r2SCAN+rVV10 gives the (010) RbCu2TaTe4 surface (Ama2) an ionization potential of 4.13 eV. r²SCAN gives the (20-1) face of Ca3V2O8 (calcium orthovanadate) (C2/m) an ionization potential of 5.51 eV. r2SCAN+rVV10 gives the (100) surface of Mg2GeSe4 (Pnma) an ionization potential of 6.35 eV. r²SCAN gives the (10-2) face of urusovite (CuAlO(AsO4)) an ionization potential of 6.70 eV. r²SCAN gives the (100) face of PbAl2O4 (lead aluminate) (Ama2) an ionization potential of 6.42 eV. r2SCAN+rVV10 predicts that the (121) face of YInO3 (yttrium indium oxide) (Pnma) has an ionization potential of 6.32 eV. r²SCAN gives the (110) Ti2SnO6 surface (P4_2/mnm) an ionization potential of 7.85 eV. r²SCAN predicts that the (01-1) CaGd4O7 surface (P-1) has an ionization potential of 5.63 eV. r²SCAN gives the (010) SrAg2SiS4 surface (I222) an ionization potential of 5.46 eV. r2SCAN+rVV10 gives the (010) ScInSe3 surface (Cmc2_1) an ionization potential of 6.51 eV. r²SCAN gives the (010) Ag2MgGeO4 surface (Pc) an ionization potential of 5.38 eV. r2SCAN+U gives the (111) face of Bi2NiMnO6 (bismuth nickel manganese oxide) (C2/c) an ionization potential of 5.18 eV. r2SCAN+rVV10 predicts that the (100) CuScTe2 surface (C2/m) has an ionization potential of 4.98 eV. r²SCAN gives the (11-20) Ra4HfO6 surface (R-3c) an ionization potential of 3.28 eV. r²SCAN predicts that the (110) TiSnO3 surface (I4/m) has an ionization potential of 5.49 eV. r2SCAN+rVV10 gives the (01-12) SrCu2GeS4 surface (P3_221) an ionization potential of 5.30 eV. r²SCAN gives the (100) face of AgZn2O(BO3) (P2_1/c) an ionization potential of 6.05 eV. r²SCAN gives the (112) CuAu-ordered InGaP2 surface (P-4m2) an ionization potential of 5.45 eV. r2SCAN+rVV10 predicts that the (11-20) surface of Ca4CoO6 (R-3c) has an ionization potential of 3.86 eV. r²SCAN predicts that the (0001) GaSiTe surface (R-3m) has an ionization potential of 5.27 eV. r²SCAN gives the (112) magnesium metasilicate post-perovskite surface (Cmcm) an ionization potential of 6.49 eV. r²SCAN gives the (311) Nd2PtO4 surface (Cmce) (remark: 4f levels left out) an ionization potential of 4.64 eV. r2SCAN+rVV10 gives the (010) α-phosphorus sesquisulfide surface an ionization potential of 6.32 eV. r2SCAN+rVV10 gives the (11-20) surface of MgZnTeS (P3m1) an ionization potential of 5.59 eV. r²SCAN predicts that the (001) CuIn3P2S2 surface (P-4m2) has an ionization potential of 6.29 eV. r²SCAN gives the (001) surface of Cs2Zn3S4 (Ibam) an ionization potential of 2.65 eV. r²SCAN gives the (0001) SrSnTeO6 surface (P312) an ionization potential of 4.90 eV. r²SCAN gives the (001) face of Cu3V2O8 (copper(II) orthovanadate) (P-1) an ionization potential of 6.81 eV. r²SCAN predicts that the (110) surface of BaSrMgWO6 (F-43m) has an ionization potential of 5.84 eV. r²SCAN predicts that the (10-12) BaSr2O3 surface (P-3m1) has an ionization potential of 3.56 eV. r²SCAN gives the (10-2) LaGeSe3 surface (P2_1/c) an ionization potential of 5.36 eV. r²SCAN predicts that the (0001) palmierite-type tribarium phosphate surface has an ionization potential of 4.50 eV.